Simulation summary

PBE+D3(BJ) predicts that a freestanding sheet of ordered In₀.₅Ga₀.₅S (bilayer, 0° twist, S atop S) has a binding energy of the two layers of 0.185 J/m².